formula, space group, functional, shear modulus [GPa], Young's modulus [GPa], Poisson ratio, density [g/cm³], hydrostatic bulk modulus [GPa], universal anisotropy index
6H-rubidium zinc fluoride, -, r2SCAN, 31.3, 81.3, 0.30, 4.79, 67.6, 0.04
Sc4Ir2Ga, No. 166, r2SCAN, 40.0, 108, 0.35, 7.88, 120, 0.38
WPt12Ga3, No. 123, r2SCAN, 82.7, 223, 0.35, 18.8, 242, 0.15
Ca6Ge2ON, Fm-3m, r2SCAN, 43.8, 107, 0.22, 3.23, 62.7, 0.17
La2Pd3AuSi4, No. 115, r2SCAN, 57.8, 151, 0.30, 8.08, 128, 0.42
Ti2Ta3Nb2, No. 12, r2SCAN, 45.8, 126, 0.37, 11, 166, 0.18
TaRuGe, P-6m2, r2SCAN, 93.9, 249, 0.32, 12.9, 235, 0.74
Nb3Mn8Zn, No. 8, r2SCAN, 81.7, 187, 0.15, 7.54, 87.7, 0.13
YRu2RhB2, Cmmm, r2SCAN, 119, 304, 0.28, 8.81, 232, 0.09
NiIrSn4, P4/mmm, r2SCAN, 43.3, 115, 0.33, 9.69, 111, 0.04
Ba2CaAu2, No. 127, r2SCAN, 11.6, 30.7, 0.33, 6.84, 29.3, 0.53
LaGaSi, I41md, r2SCAN, 52.9, 130, 0.23, 5.84, 78.4, 0.61